Formula & Symmetry & Functional & Bulk elastic modulus [GPa] \\
\hline
wurtzite MgTe & P6$_3$mc & MS2 & 38 \\
AgNiCu2 & P4mm & SevenNet-l3i5 (machine-learned potential) & 135 \\
Ag$_2$HgMg$_3$Y$_3$ & Amm2 & PET-OMAD-S (machine-learned potential) & 54 \\
Ca2NiH4 & Cmmm & PET-OMat-S (machine-learned potential) & 42 \\